DFT results

ordered Ga0.5Al0.5P0.75As0.25 (space group Cm, No. 8), (010) face, 9.8 Å thick film by r2SCAN => specific surface energy 0.93 J m⁻²